First-principles data

transition-state theory on rev-vdW-DF2//r2SCAN+rVV10 (no better than guessing on published processes) run on bare Cu(111) versus amorphous SiO2 with 4.1 OH per nm², initial uptake of HfI4 after the inhibitor 3-hexyne (100 Pa; a full layer wherever it stays), precursor at 10 Pa (remark: this method missed its lab check on sticking probabilities; first steps on ideal surfaces, not a film's selectivity; one patch of a glass that a learned potential made; the limits are for a further step that takes 1 s or no time; the reference surface relaxed to a lower form; the slab has a lower form; this approach missed its lab check on selectivity; uptake on Cu(111) is rough) finished: lower limit of log10 of the uptake rate on Cu(111) over that on SiO2 (250 °C) = -9.7, upper limit of log10 of the uptake rate on Cu(111) over that on SiO2 (250 °C) = 0.0
r2SCAN ΔSCF on r2SCAN+rVV10 geometries run on CoSi2(111) (bare, Si-Co-Si termination), C atom (in CF; bonded to F, and to 2 Si and 2 Co of the surface) of reacted CF2 (split into CF (on Co and Si) and F (on Si)), adsorbate coverage of 0.91 per nm² (remark: its lab check passed, but had no case like this; other products may be lower) finished: core-level C 1s binding energy (from the Fermi level, calibrated to one measured line) = 284.62 eV
HSE06 on r2SCAN geometries run on amorphous InGaZnO4 (cooled at 270 K/ps), O atom (bonded to 4 Zn; 3.16 Å from the defect) at interstitial H (charge -1; as a hydroxyl; nearest metals Zn at 2.5 Å, Ga at 2.6 Å, Zn at 2.6 Å, Ga at 2.8 Å and In at 2.8 Å) (remark: such values missed their lab check; a learned potential made the glass; it may ionize in a larger cell; metals trap two of the electrons, and in HSE06 such forms are almost never as stable as charge +1) finished: quadrupole coupling C_Q of ¹⁷O = -2.67 MHz
rev-vdW-DF2 run on CCHCHCHCHO on Ni(111) (remark: this method missed its lab check) finished: formation energy (against CH4(g), H2O(g) and H2(g)) = 5.46 eV
harmonic transition-state theory on r2SCAN+rVV10//rev-vdW-DF2 run on CH3C* dissociation to CH2C* + H* at the (0001) surface of cobalt (remark: the same calculation in rev-vdW-DF2 missed its lab check on barriers) finished: log10 of the forward rate constant in s⁻¹ (200 °C) = 6.2, log10 of the forward rate constant in s⁻¹ (300 °C) = 7.2, log10 of the forward rate constant in s⁻¹ (400 °C) = 8.0, log10 of the backward rate constant in s⁻¹ (300 °C, per site at unit coverages) = 7.4
r²SCAN run on amorphous oxide of Ga and Zn in the atomic ratio 5:1, Ga atom (bonded to 4 O; 3.84 Å from the defect) at interstitial H (charge +1; as a hydroxyl; nearest metals Ga at 2.5 Å, Ga at 2.5 Å, Zn at 2.6 Å, Zn at 2.9 Å and Ga at 3.1 Å) (remark: not checked against measurements; a learned potential made the glass; without the cell's charged background, about 0.2 eV higher per unit of positive charge; with the core hole its sign may differ) finished: initial-state Ga 1s binding-energy shift (relative to its element's mean in the defect-free film) = 0.41 eV, initial-state Ga 1s binding-energy shift (relative to the same atom without the defect) = 0.13 eV
PBEsol (partly with r2SCAN force constants) + T-matrix and Boltzmann transport run on 2H-AlN, substitutional arsenic on the nitrogen site, q = +1, S = 1/2, no electron-phonon scattering, orientational average (remark: the same calculation in r2SCAN missed its lab check on dopants that give free carriers; the defect's scattering is probably a little low; leaves out scattering by the defect's spin or reorientation; from a small supercell, whose images affect the defect strongly; sensitive to a small gap between the defect's levels) finished: lattice thermal conductivity at 300 K (1e17 defects/cm³) = 309 W/(m K), lattice thermal conductivity at 300 K (1e18 defects/cm³) = 286 W/(m K), lattice thermal conductivity at 300 K (1e19 defects/cm³) = 202 W/(m K), lattice thermal conductivity at 300 K (1e20 defects/cm³) = 83.4 W/(m K)
PBEsol on HSE06 geometries run on 4H-SiC (space group P63mc), B on C's site next to B on C's site, 4H polytype, charge +1, spin 1/2, on the quasi-cubic site of C and the quasi-cubic site of C, about C1 symmetry, nucleus: Si with 2 C at 1.83 to 1.84 Å and 2 B at 1.97 to 1.98 Å, 1.98 Å from the atom with the most spin (remark: probably depends on the cell's size) finished: net spin on the atom (in its Voronoi cell) = 0.009 electrons
RPBE ΔSCF on r2SCAN+rVV10 geometries run on gaseous bis(cyclopentadienyl)dimethylzirconium (ZrCp2Me2), Zr atom (bonded to 12 C), free molecule (remark: its lab check passed, but lacked some of these elements; less sure for a transition metal in a compound) finished: core-level Zr 3d5/2 binding-energy shift (relative to Zr bonded to 4 Cl in gaseous ZrCl4) = -3.36 eV
LAK + Boltzmann transport with a constant relaxation time run on Li2PdSb (space group F-43m), r2SCAN structure (remark: the same calculation in r2SCAN missed its lab check on Hall coefficients for a constant mean free path) finished: ordinary weak-field Hall coefficient at 295 K (negative if electron-like) = 2.23 ×10⁻¹⁰ m³/C
detailed balance with unit sticking on optB88-vdW//rev-vdW-DF2 run on AlH2(CH3CH(CH3)O) adsorbed on Al-terminated Al3Ti(110) (remark: the same calculation in rev-vdW-DF2 missed its lab check on binding energies) finished: log10 of the desorption rate constant in s⁻¹ (200 °C) = -6.3, log10 of the desorption rate constant in s⁻¹ (300 °C) = -2.1, log10 of the desorption rate constant in s⁻¹ (400 °C) = 0.9
PBEsol on r2SCAN+rVV10 geometries run on Be-substituted rocksalt MgO (8 Be_Mg per 16-f.u. cell), most stable configuration found, fully relaxed, P1 symmetry, pseudocubic a ≤ b ≤ c (remark: this method missed its lab check; the rock-salt cell is probably only metastable; the rock-salt cell is far from its ideal form) finished: optical permittivity along a = 3.06, optical permittivity along b = 3.03, optical permittivity along c = 3.05